DFT results

| Compound | Symmetry | System | Method | Remark | Defect formation enthalpy ΔH$_f$ [eV] |
|---|---|---|---|---|---|
| Sr$_4$Ca$_3$Au$_2$ | C2/m, #12 | neutral strontium vacancy (V$_{\mathrm{Sr}}$) (15-fold site), 27-atom supercell, referenced to the pure elements | DFT (PBEsol) | - | 1.13 |
| Na2PdH4 | I4/mmm | neutral Pd vacancy, 28-atom cell, from the pure elements | DFT (PBEsol) | - | 1.99 |
| La$_2$Pd$_3$Zn$_4$Al | P$\bar{4}$m2, #115 | neutral palladium vacancy (V$_{\mathrm{Pd}}$) (5-fold site), 30-atom supercell, referenced to the pure elements | DFT (PBEsol) | - | 1.67 |
| CoNbGe2 | P4/nmm | neutral Ge interstitial, 32-atom cell, from the pure elements | HSE06 hybrid DFT | doubtful: it includes the strain energy of another functional's geometry | 5.12 |
| Mg$_4$SnSiO$_8$ | P3m1, #156 | neutral oxygen vacancy (V$_{\mathrm{O}}$) (site 3 of 4), 42-atom supercell, referenced to the pure elements | MACE-MPA-0 (machine-learned potential) | - | 6.65 |
| V2MoGe6 | C222 | neutral V vacancy, 36-atom cell, from the pure elements | PET-OMat-S (machine-learned potential) | - | 1.78 |
| Cd5ZnSeTe5 | Cm | neutral Se interstitial, 36-atom cell, from the pure elements | HSE06 hybrid DFT | doubtful: it includes the strain energy of another functional's geometry | 0.60 |
| CdSnSe$_2$ | P$\bar{1}$, #2 | neutral tin self-interstitial (Sn$_{\mathrm{i}}$), 24-atom supercell, referenced to the pure elements | HSE06 hybrid DFT | doubtful: it includes the strain energy of another functional's geometry | 2.33 |
| Cu$_2$HgBr$_3$I | Cm, #8 | neutral bromine vacancy (V$_{\mathrm{Br}}$) (site 2 of 2), 35-atom supercell, referenced to the pure elements | DFT (PBEsol) | - | 1.79 |
| CdZn$_6$O$_7$ | C2, #5 | neutral oxygen vacancy (V$_{\mathrm{O}}$) (site 3 of 4), 28-atom supercell, referenced to the pure elements | DFT (PBEsol) | - | 3.82 |
| BaAgBi | P$\bar{6}$m2, #187 | neutral bismuth vacancy (V$_{\mathrm{Bi}}$), 24-atom supercell, referenced to the pure elements | PET-MAD-S 1.6 (machine-learned potential) | - | 2.88 |
| LaPdZnGe$_2$ | I$\bar{4}$m2, #119 | neutral lanthanum-on-palladium antisite (La$_{\mathrm{Pd}}$), 25-atom supercell, referenced to the pure elements | r2SCAN+SOC | doubtful: it includes the strain energy of another functional's geometry | 3.17 |
| K$_2$Zn$_3$O$_4$ | C2/c, #15 | neutral zinc vacancy (V$_{\mathrm{Zn}}$) (site 1 of 2), 36-atom supercell, referenced to the pure elements | r2SCAN+rVV10 | - | 4.76 |
| IrAg$_2$CuAl$_4$ | P3m1, #156 | neutral silver-on-aluminum antisite (Ag$_{\mathrm{Al}}$) (next to 3 Ir), 32-atom supercell, referenced to the pure elements | TM | doubtful: it includes the strain energy of another functional's geometry | 1.76 |
| InGa4N5 | Cm | neutral Ga vacancy (site 3 of 4), 30-atom cell, from the pure elements | SOGGA | doubtful: it includes the strain energy of another functional's geometry | 7.50 |
| Rh3Cu5 | R-3m | neutral Cu vacancy (site 3 of 3), 32-atom cell, Rh-rich | PET-OMAD-S (machine-learned potential) | - | 1.47 |
| HfZrCS | R3m, #160 | neutral carbon vacancy (V$_{\mathrm{C}}$), 28-atom supercell, referenced to the pure elements | r2SCAN meta-GGA | - | 3.77 |
| Ti$_3$AuC | Cmcm, #63 | neutral titanium-on-gold antisite (Ti$_{\mathrm{Au}}$), 30-atom supercell, referenced to the pure elements | DFT (PBEsol) | - | 1.63 |
| Pt$_4$PdCu$_4$ | I4/mmm, #139 | neutral hydrogen interstitial (H$_{\mathrm{i}}$), 27-atom supercell, referenced to the pure elements | r2SCAN+D3(BJ)-ATM+SOC | - | 0.35 |
| TiV$_2$ | Fd$\bar{3}$m, #227 | neutral titanium vacancy (Vac$_{\mathrm{Ti}}$), Ti-rich limit, 24-atom supercell | DFT (PBEsol) | - | 3.37 |
| HfTiAl$_4$ | F$\bar{4}$3m, #216 | neutral titanium-on-hafnium antisite (Ti$_{\mathrm{Hf}}$), 48-atom supercell, referenced to the pure elements | HSE06 hybrid DFT | doubtful: it includes the strain energy of another functional's geometry | 0.39 |
| InGa$_2$Al$_3$P$_6$ | P$\bar{4}$m2, #115 | neutral gallium-on-aluminum antisite (Ga$_{\mathrm{Al}}$) (site 1 of 2), 24-atom supercell, referenced to the pure elements | DFT-LDA | doubtful: it includes the strain energy of another functional's geometry | 0.43 |
| ZrBr2I2 | P-1 | neutral Br vacancy, 30-atom cell, from the pure elements | vdW-DF2 | doubtful: it includes the strain energy of another functional's geometry | 2.83 |
| CsCu$_4$S$_3$ | P4/mmm, #123 | neutral copper vacancy (V$_{\mathrm{Cu}}$), 32-atom supercell, referenced to the pure elements | r2SCAN meta-GGA | - | 0.34 |